Computed values

At the HSE12 level, a (001)-oriented monoclinic Ag₂Cu₃Al surface [P2/m] (film thickness 13.1 Å) shows a calculated band gap of 0.00 eV.
According to rMS-RPBEl, rhombohedral barium stannate [R3̄] has a calculated band gap of 3.33 eV. Experiment gives BaSnO3 (perovskite, Pm-3m) a band gap of 3.1 eV.